DFT results

## copper scandium sulfide Cu5ScS4 in P2/m
r²SCAN results
net magnetization: 0.0 μ_B/atom

## iron vanadate in P31c
r²SCAN+U results
calculated band gap: 2.9 eV
observed: FeVO4 (P-1): optical gap 2.1 eV

## LiLaTiO4 in I-4
r²SCAN results
net magnetization: 0.0 μ_B/atom

## Ce2ScCo6 in P-3m1
GGA-PBE results
modulus of elasticity in shear: 29.9 GPa
E-modulus: 83 GPa